When TiPt2Se6 in P-3m1 is calculated with PBE+D3(BJ), the formation enthalpy is -0.61 eV per atom. When ScGaN2 in Fd-3m is calculated with PET-OMAD-S (machine-learned potential), the formation enthalpy is -1.11 eV per atom.